Calculated properties

## 4H-silicon carbide, Cl–Si complex (Cl_C–Si_C), 4H polytype, charge +2, spin 1/2, on the hexagonal site of C and the quasi-cubic site of C, about Cs symmetry, nucleus: Si with 4 C at 1.88 to 1.89 Å and 1 Si at 2.64 Å, 2.64 Å from the atom with the most spin, mean of 2 alike
PBEsol on HSE06 geometries results
atomic spin population (Voronoi partitioning): 0.039 electrons

## Zn/Nb-substituted BaTiO3 in the perovskite structure (1 Ti-site Zn and 2 Ti-site Nb per 8 f.u.), lowest arrangement found, stress-free, space group Cm, pseudocubic axes a ≤ b ≤ c
PBEsol on r2SCAN+rVV10 geometries results
remark: not checked against measurements
mean Born dynamical charge of niobium in the a direction: 7.83 e
average Born effective charge of Nb along the b axis: 6.91 e
average Born effective charge of Nb along the c axis: 6.91 e
mean Born dynamical charge of titanium in the a direction: 6.06 e
average Born effective charge of Ti along the b axis: 5.99 e
average Born effective charge of Ti along the c axis: 5.99 e

## the second intermediate in the aqueous cleavage of the Si-N bond of SiF3-N(SiH3)2 (a cluster model of silicon nitride) by H2O2 (keeping its O-O bond), 3 further explicit waters, etchant at 1 mol/L, associative path; at this point: adduct
ωB97M-V/SMD//B3LYP-D4 results
Wiberg bond index of the Si–N bond to the leaving group: 0.73
charge of the central Si in Knizia's intrinsic atomic orbital scheme: 1.96 e
IAO charge q(N) of the leaving atom: -1.33 e
Si–O Wiberg index for the newly created bond: 0.66

## bare monoclinic ZrO2(-111), Cl atom (bonded to Si) of intact adsorbed SiHCl3, coverage 0.75 per nm²
HSE06 ΔSCF on r2SCAN+rVV10 geometries results
remark: not checked against measurements; at best metastable, as a reacted form is lower
ΔBE(Cl 2p3/2) vs. Cl bonded to Si in SiHCl3(g): -2.44 eV

## wurtzite GaN [P63mc], Fe on Ga's site next to interstitial N, charge +2, spin 2, about C1 symmetry, nucleus: Ga with 4 N at 1.93 to 1.97 Å, 3.19 Å from the atom with the most spin
r2SCAN on HSE06 geometries results
remark: may be spin-contaminated; the isotropic part lacks core polarization; in a test radical the isotropic part was over 25% off the all-electron value
isotropic hf interaction constant a of ⁶⁹Ga: 9.84 MHz
anisotropic part (A∥ − a_iso)/2 of the ⁶⁹Ga hyperfine interaction: 1.25 MHz

## Ge(111):H (1 H per top Ge), etch step (*Ge)GeH(OH)2 → *GeH + Ge(OH)2(g) (Ge(OH)2 leaving), 1.25 nm² cell
HSE06-D3(BJ)//r2SCAN+rVV10 with a ωB97M-V cluster correction results
remark: r2SCAN+rVV10 missed its lab check on desorption
ΔE for the reaction giving separated products: 0.80 eV
desorption energy of the gas-phase product: 0.24 eV

## Pd at the coincidence-site interface joining Mo(110) to TiN(001), one solute atom per 0.84 nm², matched at 12:10 surface cells, rotated by 26.2°, TiN strained by -1.9% and -4.1%
RPBE results
remark: not checked against measurements; an idealized interface, with no sites tried inside the TiN
solute segregation energy to the lowest-energy site from a substitutional site in bulk Mo (negative if bound): -1.22 eV

## gas-phase ligand exchange Ir(acac)3 + BH3 → IrH(acac)2 + BH2OC(CH3)(CHC(CH3)(O)), acac: acetylacetonate
ωB97M-V//ωB97X-D3(BJ) results
remark: not checked against measurements
enthalpy change of the reaction at 298 K: -97.7 kJ mol⁻¹
ΔG of reaction at 100 °C and 1 bar: -116.2 kJ mol⁻¹
ΔG of reaction at 200 °C and 1 bar: -122.1 kJ mol⁻¹
ΔG of reaction at 300 °C and 1 bar: -128.0 kJ mol⁻¹
ΔG of reaction at 400 °C and 1 bar: -134.1 kJ mol⁻¹

## layered hexagonal AlN co-doped with 8.33 cat% Zn and 8.33 cat% Sn, held flat, stress-free, one quasi-random Al40Zn4Sn4N48 cell
r2SCAN+rVV10 results
cell volume per cation: 20.52 Å³
lattice parameter ratio c/a: 1.289

## the reaction SiH3Cl* → SiH2Cl* + H* on Ni/Si-terminated NiSi(111) precovered with 1.3 iPr-amd per nm², 1.54 nm² cell, iPr-amd: N,N'-diisopropylacetamidinate
harmonic transition-state theory on rev-vdW-DF2 results
remark: this method missed its lab check on clean surfaces' barriers; an adsorbed state may be short-lived; getting through the layer probably has a higher barrier; no saddle, as the path falls straight to the products
log10(k1/s⁻¹), forward step, T = 200 °C: 9.9
log10(k1/s⁻¹), forward step, T = 300 °C: 10.1
log10(k1/s⁻¹), forward step, T = 400 °C: 10.3

## amorphous In-Ga-Zn oxide (In:Ga:Zn = 5:1:3), O atom (bonded to 4 In; 3.68 Å from the defect) at interstitial H (charge +1; as a hydroxyl; nearest metals In at 2.5 Å, Ga at 2.5 Å, Zn at 2.9 Å, In at 2.9 Å and In at 3.1 Å)
HSE06 on r2SCAN geometries results
remark: such values missed their lab check; a learned potential made the glass; includes a lasting rearrangement of the glass
NQCC C_Q for ¹⁷O: 3.67 MHz

## in-layer Mn interstitial defect in free-standing ML 2H-MoSe2
rev-vdW-DF2 results
remark: the same atoms are lower as another defect; such values missed their lab check
(1+/0) level relative to the valence band maximum: 0.46 eV
(1+/0) level's depth below the conduction band minimum: 1.03 eV
vacuum-aligned ε(+1/0): -5.07 eV

## Sr/Nb co-substituted Pca2₁ HfO2 (Sr on 3.12% of cation sites, Nb on 6.25% of cation sites), stress-free, one quasi-random Hf29Nb2SrO64 cell, uniform polarization reversal through the tetragonal structure
r²SCAN results
remark: the same calculation in r2SCAN+rVV10 missed its lab check; real films switch at far lower fields
intrinsic coercive field for forward switching, from the steepest slope of the energy path: 14.5 MV/cm
ideal coercive field from the steepest point of the switching energy profile, backward: 14.0 MV/cm

## gaseous SePhCl, name: chloro(phenyl)selenium
binary-encounter-Bethe (BEB) theory on Hartree-Fock orbitals with an ωB97M-V threshold results
remark: not checked against measurements
total electron-impact ionization cross section at 10 eV: 0.422 Å²
total electron-impact ionization cross section at 12 eV: 1.57 Å²
total electron-impact ionization cross section at 15 eV: 3.73 Å²
total electron-impact ionization cross section at 20 eV: 7.91 Å²
total electron-impact ionization cross section at 30 eV: 13.8 Å²
total electron-impact ionization cross section at 50 eV: 18.6 Å²

## BH2OC(CH3)(CHC(CH3)(O))* on Rh(100)
rev-vdW-DF2 results
remark: this method missed its lab check; a lower, chelated state may have been missed; some starts fell apart, so it may be short-lived
E_ads (negative if bound): -2.18 eV
E_f (vs. BH3(g), H2O(g), CH4(g), H2(g)): 1.38 eV

## the reaction MoO2Cl2* → MoO2Cl* + Cl* on Si-terminated tetragonal MoSi2(112) precovered with 4.0 N(CH3)2 per nm², 1.24 nm² cell
optB88-vdW//rev-vdW-DF2 results
remark: the same calculation in rev-vdW-DF2 missed its lab check on clean surfaces' barriers; the saddle has no imaginary mode on a rigid slab; the surface itself rearranges; any barrier to entering the layer is left out
Ea,app (from the gas-phase reactant): -2.67 eV

## HfAl2O5 in non-crystalline form, reaction Hf-O + H2 → Hf-H + H-O of one molecule with one Hf-O bond, at one 2.11 Å bond picked as typical, with the attacked Hf bonded to 7 O, and the leaving O to 2 Al and 1 Hf at angles of 100° and 101° to the bond
transition-state theory on r2SCAN+rVV10 results
remark: not checked against measurements; a learned potential made the glass; other bonds change too; may be several orders of magnitude too high; the search is unsure in glasses with a metal; the attacked bond doesn't fully break; no tunnelling or back reaction
common logarithm of the rate constant in s⁻¹ at T = 25 °C, given a molecule neighboring the bond: -15.0
log10 per-bond rate (s⁻¹, equilibrated with 1 bar of gas, 25 °C): -38.8

## the aqueous cleavage of the Ta-O bond of TaO(OH)2-OTaO(OH)2 (a cluster model of Ta2O5) by acid hydrolysis with H3O⁺, 4 further explicit waters, etchant at 1 mol/L, hydrolysis
B3LYP-D4/C-PCM results
remark: this method missed its lab check; the metal has fewer neighbors than in many solids, so may react far more easily than its film; the metal may hold too few waters; ωB97M-V's barriers on metals are below measured ones; forms with a further bridge, which can be much lower, were left out
G(top) − G(bottom) at 25 °C for the two points that set the ωB97M-V barrier: 58.0 kJ mol⁻¹

## MoF6 on clean Ta(110), coverage 0.81 per nm², reacted: split into MoF4 (on Ta) and 2 × F (on Ta), 2 Mo-F bonds opened
r2SCAN+rVV10 results
remark: this method missed its lab check; other products may be lower
reactive chemisorption energy, gas-phase reference (negative = exothermic): -8.30 eV

## amorphous AlOF (a-AlOF), ligand transfer F* + HI → I* + HF, which hands I to a top Al atom (originally bonded to 4 F and 2 O), 1.39 nm² cell
r2SCAN+rVV10 results
remark: one site of one small amorphous model; the starting site has a lower form
zero-point vibrational energy correction to the barrier from the adsorbed state: 0.03 eV
ZPVE correction to the saddle-point energy relative to isolated reactants: 0.07 eV
zero-point energy correction to the pre-reaction adsorption energy: 0.05 eV
difference in zero-point vibrational energy between the separated products and the separated reactants: 0.05 eV

## zinc-blende gallium phosphide, Ga-site Zr, charge -1, spin 1, about Td symmetry, nucleus: P with 3 Ga at 2.33 to 2.34 Å and 1 Zr at 2.51 Å, 2.51 Å from the atom with the most spin, mean of 4 alike
DD-PBE0 on HSE06 geometries results
remark: a mean over unlike nuclei or directions; the isotropic part lacks core polarization
isotropic ³¹P hyperfine coupling constant: -40.8 MHz
³¹P anisotropic hyperfine coupling constant b (A∥ = a + 2b): -0.93 MHz

## gaseous ZnEt2(AsH3), name: (arsine)diethylzinc
binary-encounter-Bethe (BEB) theory on G0W0 levels//ωB97X-D3(BJ) results
remark: not checked against measurements
electron energy at the ionization cross section maximum: 71 eV

## breaking of the silicon–silicon bond in Si(OH)3-Si(SiH3)2GeH3 (a molecular model of SiGe) by the HF2⁻ ion in water, 3 further explicit waters, etchant at 1 mol/L, associative path
r2SCAN-D4/SMD//B3LYP-D4 results
remark: this method missed its lab check
Gibbs energy of activation at 25 °C taken as the largest increase from the reactants or any preceding minimum: 36.3 kJ mol⁻¹
common logarithm of the transition-state theory (TST) rate per bond per second in 1 molar etchant at 25 °C: 6.4

## α-quartz germanium dioxide [P3121], Al–H complex (Al_Ge–H_i), in its lowest form at each charge
HSE results
remark: the supercell may bias an open shell's anisotropy; not checked against measurements
algebraically smallest eigenvalue of Pij, the elastic dipole tensor, in the +1 charge state with EF at the valence-band edge (positive if the crystal expands): -1.6 eV
intermediate principal component of the defect elastic dipole in charge state +1, Fermi energy at the valence-band maximum, positive for a defect that expands the host: 0.8 eV
highest elastic dipole principal value for the defect with charge +1, Fermi level at the top of the valence band (expansion positive): 3.1 eV